First-principles data

At the r2SCAN molecular dynamics level, the recoil ejection of O from the surface of rearranged form of bare monoclinic HfO2(001) (kick along the outward normal to the O atom, which has 2 O-Hf bonds to the surface and is outermost, 1.06 nm² cell at 0 K, one trajectory after a recoil of 10.43 eV) shows a largest force drawing O back toward the surface of 6.44 eV/Å, an outward normal displacement of O at peak force of 0.89 angstrom, an exit angle relative to the surface normal as the oxygen breaks free of 21 degrees, an E∥ of O as it clears the surface of 0.09 eV, an E_kin of the slab at the instant the ejected O clears the surface of 0.16 eV and a largest substrate-atom displacement u_max at the instant the emitted O gets clear of 0.20 angstrom.